First-principles data

cubic ordered Zr0.75Ti0.25O2 in #221 | DFT (PBEsol) | theoretical density: 5.973 g/cm^3 | mean nearest-neighbor separation: 2.138 Å | unit-cell parameter a: 5.000 Å | mean distance d_avg of the 8 nearest atoms from the Ti site: 2.125 Å
monoclinic ordered Zr0.25Ti0.75Si0.5Ge0.5 in #6 | DFT (PBEsol) | volume per atom: 15.8 Å³/atom
LaNbCoAu in Amm2 | DFT (PBEsol) | volume per atom: 20.3 Å³/atom
cubic Li2CuSb in #216 | GW (G0W0 from PBE) | theoretical band gap: 0.77 eV